Calculated properties

AgNaF4 in I4/mcm, #140, gap: G0W0, wavelength: 193, thickness: 500 by an independent-particle absorption spectrum (r2SCAN, shifted to G0W0's gap) => calculated absorption onset offset E_onset − Eg 0.29 eV, 193 nm refractive index 2.26, optical birefringence at 193 nm 0.306
ZnLu2S4 in P3m1, #156, gap: HSE06, wavelength: 589, thickness: 500 by an independent-particle absorption spectrum (r2SCAN+rVV10, shifted to HSE06's gap) => calculated absorption onset offset E_onset − Eg 1.30 eV, 589 nm refractive index 2.53, optical birefringence at 589 nm 0.003
Rb2Te2 in P-62m by an independent-particle absorption spectrum (r2SCAN+rVV10, shifted to HSE06's gap) => calculated absorption onset offset E_onset − Eg 1.96 eV, optical birefringence at 589 nm 0.912, 589 nm refractive index 2.26
NbTaCd2O6 in P3, #143 by an independent-particle absorption spectrum (r2SCAN, shifted to HSE06's gap) => calculated absorption onset offset E_onset − Eg 0.27 eV, optical birefringence at 589 nm 0.158, 589 nm refractive index 2.21
NbLiO2 in P63/mmc, #194 by an independent-particle absorption spectrum (r2SCAN+rVV10, shifted to HSE06's gap) => calculated absorption onset offset E_onset − Eg 0.00 eV, optical birefringence at 589 nm 1.347, 589 nm refractive index 3.13
Ga2Hg3Cu2S2Cl6 in P-1, #2, gap: own, wavelength: 1064, thickness: 500 by r²SCAN => calculated absorption onset offset E_onset − Eg 0.01 eV, calculated Kane energy at the minimum direct band gap 2.57 eV, 1064 nm refractive index 2.20, optical birefringence at 1064 nm 0.730
Ge2O3Se in C2, #5 by an independent-particle absorption spectrum (r2SCAN, shifted to HSE06's gap) => calculated absorption onset offset E_onset − Eg 0.29 eV, optical birefringence at 589 nm 0.331, 589 nm refractive index 1.97
TiFe2MnO6 in R3, #146, gap: HSE06, wavelength: 589, thickness: 30 by an independent-particle absorption spectrum (r2SCAN+U, shifted to HSE06's gap) => calculated absorption onset offset E_onset − Eg 0.06 eV, 589 nm refractive index 3.03, optical birefringence at 589 nm 0.133
3R-ScAgO2, gap: G0W0, wavelength: 193, thickness: 500 by an independent-particle absorption spectrum (r2SCAN, shifted to G0W0's gap) => calculated absorption onset offset E_onset − Eg 0.61 eV, 193 nm refractive index 1.92, optical birefringence at 193 nm 0.013
InS in R3m, #160 by an independent-particle absorption spectrum (r2SCAN+rVV10, shifted to HSE06's gap) => calculated absorption onset offset E_onset − Eg 0.08 eV, optical birefringence at 589 nm 0.226, 589 nm refractive index 2.78
K2MgTe2 in Ibam by an independent-particle absorption spectrum (r2SCAN+rVV10, shifted to HSE06's gap) => calculated absorption onset offset E_onset − Eg 0.18 eV, optical birefringence at 589 nm 0.048, 589 nm refractive index 2.20
TaTiCrO6 in P312, #149, gap: HSE06, wavelength: 193, thickness: 500 by an independent-particle absorption spectrum (r2SCAN, shifted to HSE06's gap) => calculated absorption onset offset E_onset − Eg 0.07 eV, 193 nm refractive index 2.71, optical birefringence at 193 nm 0.217